## HfGeTi2S8 [Pmm2]
HSEsol results
computed smallest valence-to-conduction band gap at the same k-point: 0.969 eV

## TiSnPt2S8 [C2/m], (001) biaxial strain, ε = +1.2%
DFT (PBE) results
reciprocal of the direction-averaged inverse hole effective mass: 0.784 m_0
ΔE vs. the undeformed cell: 1.611 meV per atom
average in-plane stress (tensile positive): 1.079 GPa

## Hf3ZrO8 [Pmm2]
DFT (r2SCAN) results
energy relative to the ordered I-42m structure: -0.068 meV per atom

## LiBGeO4 [I-4], (001) biaxial strain, ε = -1.2%
DFT (PBEsol) results
remark: without LO-TO splitting
maximum zone-center phonon frequency (no LO-TO splitting): 925 cm-1